Simulation summary

According to r²SCAN ΔSCF on HSE06 geometries, a Hf atom (bonded to 6 O at 2.00 to 2.18 Å; 2.3 Å from the defect's centre; 1.1 Å into the monoclinic HfO2 from the interface) at an O vacancy (charge +2; 0.6 Å into the amorphous SiO2 from the interface) in a stack of layer of (001)-oriented m-HfO2 with an amorphous SiO2 underlayer (remark: atoms' shifts narrowly missed their lab check; one small model of the interface; atoms move off their sites; the frozen core made Hf's shifts 21% too large in test molecules) has a core-level Hf 4f binding-energy shift (relative to the same atom without the defect) of 0.75 eV.

According to r²SCAN ΔSCF on HSE06 geometries, a Hf atom (bonded to 5 O at 1.89 to 2.17 Å; 3.2 Å from the defect's centre; 2.2 Å into the amorphous HfO2 from the interface) at an O vacancy with 2 La in place of 2 Hf beside it (charge +2; 1.5 Å into the amorphous HfO2 from the interface) in a stack of all-amorphous HfO2-on-In2O3 stack (remark: atoms' shifts narrowly missed their lab check; one small model of the interface; includes a wider rearrangement of the stack; the frozen core made Hf's shifts 21% too large in test molecules) has a core-level Hf 4f binding-energy shift (relative to the same atom without the defect) of -0.05 eV.